First-principles data

titanium tantalum carbide (TiTa2C3) [Immm, no. 71], (001)-oriented surface by r2SCAN meta-GGA → workfunction 3.52 eV